1. gaseous Ir(Me-amd)(CO), name: carbonyl(N,N'-dimethylacetamidinato)iridium: ωB97M-V//ωB97X-D3(BJ) Ir 6s share of the extra electron's orbital in the rearranged anion 46 %, Ir 5d share of the extra electron's orbital in the rearranged anion 45 %, root-mean-square radius of the extra electron's orbital in the rearranged anion 1.7 Å